Calculated properties

We ran HSE06 on tetragonal Nb5Ni in P4/mmm and found that its bulk modulus is 187 GPa.
We ran PBEsol on Rb2BaThSe4 in P2/m and found that its bulk modulus is 31 GPa.
When cubic Hf2RhZn in Fm-3m is calculated with PET-OMAD-S (machine-learned potential), the bulk modulus is 148 GPa.
We ran MACE-MPA-0 (machine-learned potential) on rhombohedral Hg5Mg2S7 in R3m and found that its bulk modulus is 51 GPa.
We ran PBEsol on V2MoIr in Fm-3m and found that its bulk modulus is 276 GPa.
When PdS in P42/mmc is calculated with PET-OMAD-S (machine-learned potential), the bulk modulus is 105 GPa.
We ran HSE06 on rhombohedral Se2TeZr3 in R32 and found that its bulk modulus is 120 GPa.
We ran LDA on Li2CdSiTe4 in I-42m and found that its bulk modulus is 35 GPa.
When trigonal Ag2Br6Hf in P-31m is calculated with PET-OMAD-S+D3(BJ) (machine-learned potential), the bulk modulus is 24 GPa.
We ran PET-OMat-S (machine-learned potential) on tetragonal InIr2Ti in P4/mmm and found that its bulk modulus is 196 GPa.
We ran r2SCAN on ZnSnSSe in Cm and found that its bulk modulus is 8 GPa.
When SrPbS2 in P4/mmm is calculated with PBEsol, the bulk modulus is 57 GPa.
When rhombohedral C5Si4Ti in R3m is calculated with PBEsol, the bulk modulus is 208 GPa.
We ran PBEsol on ScZrAl in P4/nmm and found that its bulk modulus is 87 GPa.
We ran PBEsol on tetragonal I5In4Rb in I4/m and found that its bulk modulus is 16 GPa.
When orthorhombic Co2Fe3Mn in Cmmm is calculated with PBEsol (remark: doubtful), the bulk modulus is 202 GPa.
We ran LDA on cubic AlCNb3 in Pm-3m and found that its bulk modulus is 210 GPa.
We ran PBEsol on tetragonal BaGaSr2 in P4/mmm and found that its bulk modulus is 17 GPa.
We ran SG4 on rhombohedral ordered Mg0.25Hg0.75S0.5Se0.5 in R3m and found that its bulk modulus is 53 GPa.
When tetragonal InMg2PtSr in I4mm is calculated with PET-OMat-S (machine-learned potential), the bulk modulus is 45 GPa.
When tetragonal Co2MoSi3 in P-4m2 is calculated with PET-OMat-S (machine-learned potential), the bulk modulus is 184 GPa.
When rhombohedral STeV in R-3m is calculated with rVV10, the bulk modulus is 31 GPa.
We ran HSE06 on orthorhombic AgScSrTe3 in Cmcm and found that its bulk modulus is 41 GPa.
When tetragonal AuCu2InSn2 in P-4m2 is calculated with PBEsol, the bulk modulus is 87 GPa.
We ran SevenNet-l3i5 (machine-learned potential) on tetragonal AgO4ScSn in I-4 and found that its bulk modulus is 45 GPa.
We ran r2SCAN+D3(BJ) on tetragonal NbTe2Ti2 in I4/mmm and found that its bulk modulus is 59 GPa.
We ran PBEsol on trigonal F6HfKTl in P312 and found that its bulk modulus is 18 GPa.
When tetragonal Hf3PdRu2 in P4/mmm is calculated with PBEsol, the bulk modulus is 191 GPa.
When cubic Pd2ScY in Fm-3m is calculated with PBEsol, the bulk modulus is 110 GPa.
When tetragonal ordered Cd0.5Zn0.5CuO2 in P-42m is calculated with MACE-MPA-0 (machine-learned potential), the bulk modulus is 92 GPa.
We ran PET-OMat-S (machine-learned potential) on TiNiAs in P63/mmc and found that its bulk modulus is 148 GPa.
We ran LDA on La3Y in Pm-3m and found that its bulk modulus is 34 GPa.